Computed values

r2SCAN+rVV10 on rev-vdW-DF2 geometries predicts that an ordered monolayer of the carboxylic acid C5H10O2 (R-COOH → RCOO* + ½ H2, R = butyl) on unmodified palladium (111) (3.81 × 10¹⁴ molecules/cm², 1 per cell) (remark: this kind of calculation missed its lab check; r2SCAN+rVV10's magnetism here may be an artefact; such changes were mostly too negative) has a WF shift vs. uncoated substrate of -0.87 eV. HSE06 on r2SCAN geometries predicts that an O atom (bonded to 2 In and 1 Ga; 3.27 Å from the defect) at an O vacancy holding one H (charge +1; as H on metal; the missing O was bonded to 2 In and 2 Ga; nearest metals Ga at 1.9 Å, In at 2.3 Å, Ga at 2.5 Å, In at 2.8 Å and Ga at 3.6 Å) in amorphous oxide with a metal composition of In:Ga:Zn = 2:3:1 (remark: such values missed their lab check; a learned potential made the glass) has a nuclear quadrupole coupling constant C_Q of ¹⁷O of 5.80 MHz. B2GP-PLYP-D3(BJ)//ωB97X-D3(BJ) predicts that the gas-phase ion-pair formation e⁻ + AsH(NEt2)2 → As(NEt2)2⁺ + H⁻ + e⁻ (remark: not checked against measurements) has a thermodynamic threshold (T = 0 K) of 7.75 eV. LAK on r2SCAN geometries gives an O atom (bonded to 4 Ga; 2.47 Å from the defect) at interstitial H (charge -1; as H on metal; nearest metals Ga at 1.7 Å, Ga at 1.8 Å, Ga at 2.7 Å, Ga at 3.2 Å and Ga at 3.2 Å) in amorphous indium gallium oxide with an atomic In:Ga ratio of 1:5 (remark: such values missed their lab check; a learned potential made the glass; usually not the lowest form at this charge) a nuclear quadrupole coupling constant C_Q of ¹⁷O of 2.09 MHz. ωB97X-D3(BJ) gives the gas-phase silylation Rh(MeCp)(chd) + SiH4 → Rh(SiH3)(chd) + MeCpH (MeCpH: 1-methylcyclopentadiene, chd: 1,3-cyclohexadiene) a Δ_rS(298 K, 1 bar) of 66.1 J/(mol K) and a ΔZPE_rxn of 3.0 kJ/mol. optB88-vdW//rev-vdW-DF2 gives the reaction CH3C(O)CHCCCH* + O* → CH2C(O)CHCCCH* + OH* on Rh(100) (remark: not checked against measurements) a reaction energy relative to isolated adsorbed species, without coadsorbate interactions of -0.18 eV. RPBE predicts that Zr diffusion along the (10-12)[1-210] symmetric tilt grain boundary in hcp Ru (remark: the same calculation in r2SCAN missed its lab check) has a segregation energy, E_seg, with respect to the most stable bulk site in Ru (negative for attraction) of -0.94 eV. r2SCAN+rVV10 predicts that cation–anion codoped Pca2₁ Hf0.5Zr0.5O2 (La on 3.12% of cation sites, F on 1.56% of anion sites) (zero external stress, one special quasi-random Zr16Hf15LaO63F cell, domain-wall-free switching with interchange of the spacer and polar layers) (remark: not checked against measurements; another path to the same state is lower) has a barrier height for polarization switching of 90.6 meV per formula unit. HSE gives the (Hf_Al + Hf_Al) complex in theta-Al2O3 (C2/m) (charge +1, spin 1/2, on the Al site with 6 O at a mean 1.93 Å and the Al site with 6 O at a mean 1.93 Å, about Cs symmetry, nucleus: Al with 6 O at 1.83 to 2.05 Å, 3.15 Å from the atom with the most spin) (remark: the isotropic part lacks core polarization) an isotropic component of the aluminum-27 hyperfine interaction of 8.15 MHz and a ²⁷Al dipolar hyperfine coupling b (A_∥ = a_iso + 2b) of 0.49 MHz. r²SCAN gives an O atom (bonded to 1 Ga and 3 Zn; 2.56 Å from the defect) at an O vacancy holding two H (charge +2; as one H on metal and a hydroxyl; the missing O was bonded to 1 Ga and 3 Zn; nearest metals Ga at 1.7 Å, Zn at 2.3 Å, Zn at 2.8 Å, Zn at 3.0 Å and Zn at 3.4 Å) in amorphous gallium zinc oxide with an atomic Ga:Zn ratio of 1:2 (remark: such values missed their lab check; a learned potential made the glass) a nuclear quadrupole coupling constant C_Q of ¹⁷O of -2.57 MHz and an asymmetry η_Q of the quadrupole coupling tensor of 0.40. ωB97M-V//r2SCAN+rVV10 predicts that the reaction O-H* + GaBr3 → O-GaBr2* + HBr (first ligand exchange) on hydroxylated β-Ga2O3(010) surface (5.8 terminal OH nm⁻², 5.8 bridging OH nm⁻²) (in-plane supercell area 1.37 nm²) (remark: r2SCAN+rVV10 missed its lab check on barriers; a lower path may exist; the path ends above the lowest product, and the step's own rise may be far lower; the saddle may be that of another motion) has a max(E_j − E_i) over all states i and later states j of the reaction path, including the desorbed state of 1.21 eV. r2SCAN-D4/SMD//B3LYP-D4 gives the aqueous cleavage of the Si-N bond of Si(NHSiH3)F2-NHSiH3 (a cluster model of silicon nitride) by H2PO4⁻ (3 further explicit waters, etchant at 1 mol/L, associative path) (remark: this method missed its lab check) a Gibbs free energy of the reactant complex relative to the separated reactants at 25 °C of 11.5 kJ/mol, a Gibbs energy of activation Δ‡G for TS1 measured from the isolated reactants (formation of the Si-O bond, 25 °C) of 35.8 kJ/mol, a G_rel of the 1st intermediate (adduct, T = 25 °C, referenced to separated reactants) of -3.5 kJ/mol, a G_rel of the 2nd TS (2 H transfers, T = 25 °C, zero at isolated reactants) of 11.4 kJ/mol, a Gibbs energy ΔG of the 2nd intermediate (addition complex) relative to the infinitely separated reactants at 25 °C of -9.7 kJ/mol and a Gibbs energy ΔG of the Si–N bond-breaking transition state TS3 at 25 °C referenced to infinitely separated reactants of 0.1 kJ/mol. r2SCAN+rVV10 predicts that perovskite SrZrO3 with 2 substitutional N_O and 1 V_O in 8 formula units (lowest-energy configuration found, zero stress, space group P1, pseudocubic axes with a ≤ b ≤ c) (remark: not checked against measurements; the cell is polar, so this may be a frozen ferroelectric's response; includes local shifts around the defects) has an ionic polarization calculated from formal charges of 3.9 μC cm⁻². r2SCAN+rVV10 on rev-vdW-DF2 geometries gives an ordered monolayer of the carboxylic acid C13H23F3O2 (R-COOH → RCOO* + ½ H2, R = 12,12,12-trifluorododecyl) on unmodified nickel (111) (3.21 × 10¹⁴ molecules/cm², 1 per cell) (remark: not checked against measurements; uncertain by about 0.2 μB) a spin moment change Δm_s of the FM slab on coating of 0.2 μB per molecule. r2SCAN-D4//ωB97X-D3(BJ) gives the gas-phase protolysis TaH3Cp2 + HBr → TaH2Cp2Br + H2 (remark: the same calculation in ωB97M-V missed its lab check on activation energies) a Δ‡H at 298 K (singlet PES, referenced to separated reactants) of 48.1 kJ/mol. a mean-field microkinetic model on rev-vdW-DF2 (worse than guessing on published processes) gives thermal ALD of Ti5Si3 on Si/Ti-terminated Ti5Si3(0001) from Ti(N(CH3)2)2Cl2, then SiH3Cl (doses: 10 Pa for 2 s then 100 Pa for 10 s, with 5 s purges) (remark: this model missed its lab check; growth from the precursor alone may be false; the model has no sink for the precursor's carbon, so any that stays limits growth; no growth of Ti5Si3; that may be false, as this functional puts deposition too far uphill) a net Si gain per ALD cycle at a substrate temperature of 200 °C of 0.11 atoms/nm² and a net Ti gain per ALD cycle at a substrate temperature of 200 °C of 0.053 atoms/nm².